Crystal	Case	Method	Remark	Ta 4f7/2 relative binding energy (substrate line set to zero) [eV]
bare θ-TaN(0001), ending in Ta	surface Ta atom (bonded to 3 N, and to 2 Cl of the adsorbate; level with the adsorbate-free surface's top heavy atom; one of 2 alike) beside reacted MoCl5 (split into Cl2Mo (on Ta) and 3 × Cl (on Ta)), 1.12 nm⁻² coverage	RPBE ΔSCF on r2SCAN+rVV10 geometries	its lab check passed, but had no case like this; the surface is metastable, as it has a lower form; other products may be lower	-0.33